At the SevenNet-0 (machine-learned potential) level, Ti₂Ni₂GeSi [Pmn2₁] shows an average volume per atom of 13.6 Å3/atom. At the DFT (PBEsol) level, GeSiO4 [P63mc] shows an average volume per atom of 18.9 Å3/atom. According to r2SCAN meta-GGA, Ta₂NbVO₁₀ [Pm] has an average volume per atom of 13.5 Å3/atom. According to PET-MAD-S 1.6 (machine-learned potential), GaAlAsSb [P3m1] has a wavenumber of the lowest-lying optical phonon at the Brillouin zone centre (negative if imaginary) of 56.96 1/cm. According to DFT (PBE), rock-salt ScN (+1.5% biaxial strain in the (001) plane) has a density of states within about 0.2 eV of the Fermi energy of 0.019 states/eV per atom, an E_strain of 6.304 meV atom⁻¹ and a half-trace of the in-plane stress tensor (compression negative) of 5.676 GPa. According to r2SCAN meta-GGA, Ti12Zn2TlSn [P-6m2] has an average volume per atom of 17.1 Å3/atom. According to rSCAN, a 2D form of BiSbTe₃ (remark: doubtful) has an ionisation energy of 4.30 eV. According to DFT (PBEsol), CuZr [Cm] (+1.6% uniaxial strain along [100]) has a length of lattice vector a of 6.531 Å, a cell length b of 8.134 Å, a unit cell dimension c of 5.256 Å, a calculated density of 7.588 g/cm^3, a mean distance to the closest neighbouring atom of 2.606 Å and a smallest first-neighbour distance of zirconium of 2.665 Å. Experiment gives unstrained CuZr (amorphous, metallic glass) a density of 7.33 g/cm³. According to revPBE, Ga2Al2N3P [Cm] (+1.2% uniaxial strain along [010]) has a density of states within about 0.2 eV of the Fermi energy of 0.014 states/eV per atom. At the MEAM (force field) level, hcp Ir (remark: without LO-TO splitting) shows a highest Γ-point phonon frequency of 275 1/cm. At the PET-OMat-S+D3(BJ) (machine-learned potential) level, Li₂ZrN₂ [P3̄m1] (+3% uniaxial strain along [11-20]) shows an E_strain of 9.150 meV atom⁻¹ and a σ (uniaxial, tension positive) of 9.706 GPa. At the PET-OMat-S (machine-learned potential) level, CuAu-ordered Ga2AsSb [P-4m2] shows an average volume per atom of 26.9 Å3/atom.